First-principles data

* AgCdInSe$_{3}$ in Cm: r2SCAN+rVV10 theoretical least direct gap 0.18 eV